Computed values

the gas-phase dissociative ionization e⁻ + ZnEt(tBu) → ZnEt⁺ + tBu + 2 e⁻ by r2SCAN-D4//ωB97X-D3(BJ) (remark: not checked against measurements) → thermochemical threshold energy at 0 K 9.30 eV
the gas-phase ion-pair formation e⁻ + Li(OH) → Li⁺ + OH⁻ + e⁻ by r2SCAN-D4//ωB97X-D3(BJ) (remark: not checked against measurements) → thermochemical threshold energy at 0 K 7.94 eV
gas-phase dissociative ionization e⁻ + Pt(cod) → Pt⁺ + cod + 2 e⁻, cod: 1,5-cyclooctadiene by ωB97M-V//ωB97X-D3(BJ) (remark: not checked against measurements; far from the other functionals; includes a large, rough spin-orbit shift) → thermochemical threshold energy at 0 K 10.90 eV
gas-phase reaction e + LuS → Lu⁺ + S + 2e by r2SCAN-D4//ωB97X-D3(BJ) (remark: not checked against measurements) → thermochemical threshold energy at 0 K 11.33 eV
electron-attachment-induced fragmentation of vapor-phase In(SiCl₃)Cl₂ into In(SiCl₃)Cl⁻ and neutral Cl by ωB97M-V//ωB97X-D3(BJ) (remark: not checked against measurements) → thermochemical threshold energy at 0 K 0.58 eV
gas-phase DEA reaction ReO(NH₂) + e⁻ → Re(NH₂) + O⁻ by CCSD(T)//ωB97X-D3(BJ) (remark: not checked against measurements; some of this molecule's thresholds have a large triples correction) → thermochemical threshold energy at 0 K 5.37 eV
gas-phase dissociative ionization e⁻ + AlHMe → AlH + CH3⁺ + 2 e⁻ by r2SCAN-D4//ωB97X-D3(BJ) (remark: not checked against measurements) → thermochemical threshold energy at 0 K 12.25 eV
gas-phase dissociative ionization e⁻ + GeH2(vinyl) → GeH(vinyl)⁺ (rearranged) + H + 2 e⁻ by ωB97M-V//ωB97X-D3(BJ) (remark: not checked against measurements) → thermochemical threshold energy at 0 K 9.51 eV
gas-phase reaction e + SbO → Sb⁺ + O + 2e by r2SCAN-D4//ωB97X-D3(BJ) (remark: not checked against measurements; an atom's spin-orbit lowering may be too small) → thermochemical threshold energy at 0 K 13.12 eV
electron-attachment-induced fragmentation of vapor-phase TaClBr into TaBr⁻ and neutral Cl by PBE0-D3(BJ)//ωB97X-D3(BJ) (remark: not checked against measurements; includes a large, rough spin-orbit shift; a ground state's spin is unsure) → thermochemical threshold energy at 0 K 3.94 eV
the gas-phase dissociative ionization e⁻ + MoSCl2 → MoCl2 + S⁺ + 2 e⁻ by r2SCAN-D4//ωB97X-D3(BJ) (remark: not checked against measurements) → thermochemical threshold energy at 0 K 15.16 eV
electron-induced breakup of a free SO₂I₂ molecule into structurally rearranged SOI₂⁺, a neutral oxygen atom and 2 outgoing electrons by PBE0-D3(BJ)//ωB97X-D3(BJ) (remark: not checked against measurements) → thermochemical threshold energy at 0 K 13.14 eV
reaction TaF(NH₂)(g) + e⁻ → TaF(g) + NH₂⁻(g) by CCSD(T)//ωB97X-D3(BJ) (remark: not checked against measurements; a ground state's spin is unsure; spin-contaminated) → thermochemical threshold energy at 0 K 3.70 eV
electron-attachment-induced fragmentation of vapor-phase TaHF₂ into TaF₂⁻ and neutral H by PBE0-D3(BJ)//ωB97X-D3(BJ) (remark: not checked against measurements; a ground state's spin is unsure) → thermochemical threshold energy at 0 K 1.85 eV
gas-phase ion-pair formation e⁻ + SiF3(SMe) → SiF3⁻ + SMe⁺ + e⁻ by ωB97M-V//ωB97X-D3(BJ) (remark: not checked against measurements) → thermochemical threshold energy at 0 K 10.71 eV
ion-pair production in the gas phase (e + WF(OH) → W(OH)⁺ + F⁻ + e) by ωB97M-V//ωB97X-D3(BJ) (remark: not checked against measurements; a ground state's spin is unsure) → thermochemical threshold energy at 0 K 10.56 eV
reaction CoF₂(NH₂)(g) + e⁻ → CoF₂(g) + NH₂⁻(g) by ωB97M-V//ωB97X-D3(BJ) (remark: not checked against measurements) → thermochemical threshold energy at 0 K 0.84 eV
gas-phase electron–MoCl₂(NH₂) collision process yielding the MoCl(NH₂)⁺ fragment ion, a neutral Cl atom and 2 free electrons by B2GP-PLYP-D3(BJ)//ωB97X-D3(BJ) (remark: not checked against measurements) → thermochemical threshold energy at 0 K 11.87 eV
gas-phase YCl₃⁺ production via e⁻ + YCl₃(CO) → YCl₃⁺ + CO + 2e⁻ by ωB97M-V//ωB97X-D3(BJ) (remark: not checked against measurements) → thermochemical threshold energy at 0 K 11.19 eV
gas-phase dissociative electron attachment e⁻ + MgCl(NHMe) → Mg(NHMe) + Cl⁻ by CCSD(T)//ωB97X-D3(BJ) (remark: not checked against measurements) → thermochemical threshold energy at 0 K 1.33 eV
gas-phase dissociative electron attachment e⁻ + SiMe3(acac) → SiMe3 + acac⁻, acac: acetylacetonato by ωB97M-V//ωB97X-D3(BJ) (remark: not checked against measurements) → thermochemical threshold energy at 0 K 1.57 eV
the gas-phase dissociative electron attachment e⁻ + RuF(CO)3 → Ru(CO)3 + F⁻ by r2SCAN-D4//ωB97X-D3(BJ) (remark: not checked against measurements) → thermochemical threshold energy at 0 K 0.97 eV
gas-phase dissociative electron attachment e⁻ + Si(nPr)F2 → SiF2 + nPr⁻ by r2SCAN-D4//ωB97X-D3(BJ) (remark: not checked against measurements) → thermochemical threshold energy at 0 K 1.97 eV
ion-pair production in the gas phase (e + MoO₂ClBr → MoOClBr⁺ + O⁻ + e) by B2GP-PLYP-D3(BJ)//ωB97X-D3(BJ) (remark: not checked against measurements) → thermochemical threshold energy at 0 K 13.90 eV